DFT results

DFT-HSE06 run on ScInSb2O8 (C2/c) finished: computed energy gap = 3.9 eV
PBE0 run on RbOH (Pnma) finished: formation energy from the elements = -1.3 eV atom⁻¹; vs lab value: RbOH (P21/m): formation enthalpy -418.2 kJ/mol (298.15 K)
DFT-r2SCAN run on Be12 Ca2 Hf5 (No. 166), spin-unpolarized finished: computed energy gap = 0.0 eV
DFT-PBEsol run on Pa1 Te2 (No. 164) (remark: the magnetic order is undecided) finished: largest atomic magnetic moment = 0.75 μB, volume magnetization μ0M = 0.11 T, modulus of the electron spin polarization P(EF) = 99 %, lowest energy among non-FM spin configurations, referenced to FM = 0.0 meV per magnetic atom
DFT-r2SCAN run on C3 Sn2 Ti4 (No. 164) finished: total magnetic moment per atom = 0.0 μB/atom
DFT-HSE06 run on Be1 H4 Na2 (No. 11) finished: computed smallest valence-to-conduction band separation at the same k-point = 6.01 eV
r2SCAN+rVV10 run on Br1 Cl2 Cr2 I1 (No. 6) finished: largest atomic magnetic moment = 3.45 μB, volume magnetization μ0M = 0.00 T, lowest energy among non-FM spin configurations, referenced to FM = -16.2 meV per magnetic atom
DFT-r2SCAN run on PbNbS2 (P-3m1) finished: computed energy gap = 0.0 eV